According to LDA, Cs4BeP2 [#166] has a theoretical energy gap of 0.80 eV.
According to OFR2, Pd3Cu2In [#65] has a theoretical energy gap of 0.00 eV.
According to PBEsol, the (010) face of InGeTe3 [#11] (slab thickness = 8.5 Å) has a work function φ of 5.02 eV.
At the PBEsol level, a neutral vacancy on the silver sublattice (next to 7 Ag and 5 Al) in Ag4Al3 [#71] (35-atom cell, Ag-rich growth conditions) shows a defect formation enthalpy ΔHf of 0.84 eV.